Calculated properties

According to PBEsol, Mg6SeTe5 (No. 65) has a lowest optical phonon at the zone centre (negative if imaginary) of -34.22 cm⁻¹.
According to LDA (VWN), a sheet of GeSSe (remark: doubtful: the gap is so narrow that the bands may be crossed or inverted) has a computed smallest direct gap of 0.594 eV.
At the LAK level, TiPt3Si4 (No. 6) shows a volume of 15.6 Å³ per atom.
According to PET-OMat-S (machine-learned potential), TiMoIr4 (No. 216) has an energy of formation of -0.08 eV per atom.